Simulation summary

SevenNet-0 (machine-learned potential) predicts that C11b NbSi2 (space group I4/mmm) has a lowest zone-center optical phonon frequency (negative if imaginary) of 177.9 cm⁻¹.
PET-OMAD-S (machine-learned potential) gives NTi (uniaxial strain ε = -0.75% along [110]) a lowest zone-center optical phonon frequency (negative if imaginary) of 532.8 cm⁻¹.
Stillinger-Weber (force field) predicts that CdHgSeTe (space group R3m) has a lowest zone-center optical phonon frequency (negative if imaginary) of 52.10 cm⁻¹.
SCAN gives hexagonal-diamond Ge (space group P6₃/mmc) (uniaxial strain ε = +1% along [11-20]) a lowest zone-center optical phonon frequency (negative if imaginary) of 53.61 cm⁻¹.